* Cu2O with Na impurities at 10^17 cm⁻³, grown at 450 °C under conditions corresponding to 0.5 on a scale from anion-poor (0) to anion-rich (1): VASP (PBEsol) acceptor ionisation energy 0.145 eV